rhombohedral Pb6BeI14 [R3]
functional: rev-vdW-DF2
crystal density: 5.68 g cm⁻³
E_compound − E_competing phases: 40 meV atom⁻¹

NV⁻ defect with cap-site Ge in 3.55% ¹³C diamond strained by (−1%, −1%, +0.5%)
functional: VASP (PBE) and PyCCE
isotropic hyperfine coupling of ¹³C at C1: 105 MHz
number of nuclear memories per center: 1.04
inhomogeneous spin coherence time: 0.881 µs
T2,echo: 0.284 ms